| compound | symmetry | system | theory | result |
|---|---|---|---|---|
| chalcopyrite zinc tin antimonide | - | -1% biaxial strain in the (110) plane | MACE-MPA-0 (machine-learned potential) | energy relative to the unstrained cell 1.562 meV/atom; mean in-plane stress, positive in tension -0.778 GPa |
| Al3B3Sb4As2 | P3m1 | - | PET-OMAD-S (machine-learned potential) | bulk modulus 72 GPa |
| PtTl2F6 | P-3m1 | +3% uniaxial strain along [1-100], other dimensions held | DFT (r2SCAN) | reflectance at 589 nm 11.64 %; refractive index at 589 nm 2.036; extinction coefficient at 589 nm 0.000; refractive index at 193 nm 2.388; extinction coefficient at 193 nm 0.850 |
| Ca2AlGaN2 | I-4m2 | - | PET-MAD-S 1.6 (machine-learned potential) | transverse speed of sound in a polycrystal 3.814 km/s; elastic Debye temperature 500.2 K |